compound  symmetry  case  functional  remark  result  measured
Ba2HgB2O6  No. 166  -  DFT (PBE)  -  a-axis length 5.501 Å; length of lattice vector c 18.33 Å; ρ 6.146 g/cm^3; average nearest-neighbor distance ⟨dNN⟩ 1.742 Å; shortest O–neighbor distance in the first coordination shell 1.394 Å; maximum first-shell bond length around oxygen 1.394 Å  -
InPS4  I-4  -0.75% biaxial strain in the (100) plane  DFT (PBEsol)  -  lowest zone-center optical phonon frequency (negative if imaginary) 79.79 cm-1; one-third of the trace of the high-frequency dielectric tensor 6.069; directionally averaged long-wavelength refractive index 2.464  unstrained InPS4 (I-4): refractive index = 2.3963 (at 546 nm, in the basal plane)
YCo3B2  No. 191  -  DFT (PBE)  -  density of states within about 0.2 eV of the Fermi energy 0.580 states/eV per atom  -
ZrSi2O6  No. 21  P = 3 GPa  DFT (PBEsol)  -  computed direct band gap 5.349 eV  -
ZrSn3O8  No. 3  -  DFT (PBE)  -  ρ 6.377 g/cm^3; average nearest-neighbor distance ⟨dNN⟩ 2.063 Å; a-axis length 4.876 Å; unit-cell edge length b 5.806 Å; length of lattice vector c 5.293 Å; β (conventional cell) 91.04 deg  -
BeZnS2  I-42d  -  DFT (PBEsol)  -  computed band gap Eg 3.2 eV  -
Hf4Ni7Ge6  No. 229  +1.6% [001] uniaxial strain  DFT (PBEsol)  -  cell volume per atom 14 Å³ per atom  -
Ti4Co7Ge3Si3  No. 160  P = 4 GPa  DFT (r2SCAN)  -  cell volume per atom 12 Å³ per atom  -
In3GaAs4  No. 215  -0.8% [111] uniaxial strain  DFT (PBE)  -  cell volume per atom 28 Å³ per atom  -
LiSbO3  R-3  -  optB86b-vdW  doubtful  directional harmonic mean hole mass ⟨1/mh*⟩⁻¹ 3.493 m_0  -
Hf3Si3N8  No. 5  -  DFT (PBEsol)  doubtful  directional harmonic mean hole mass ⟨1/mh*⟩⁻¹ 1.353 m_0  -
Mg3CdZn2O6  No. 156  -  DFT (PBEsol)  -  cell volume per atom 13 Å³ per atom  -
Eu3Ni4Al4  No. 217  -  PBE+U  -  magnetization M 1.9 μB/atom  -
NiAuSi2  Pmn21  -  DFT (LDA)  -  computed band gap Eg 0.0 eV  -
Hf3V2N5  No. 166  -  rev-vdW-DF2  -  density of states within about 0.2 eV of the Fermi energy 0.478 states/eV per atom  -
B1 magnesium oxide  -  -  DFT (PBE)  -  E_form -2.7 eV/atom  formation enthalpy = -601.6 kJ/mol (298 K, microcrystal)